{"compound": "cubic MgNbOsGa", "space_group": "F-43m", "method": "DFT-r2SCAN", "electron effective mass [m_0]": 0.36}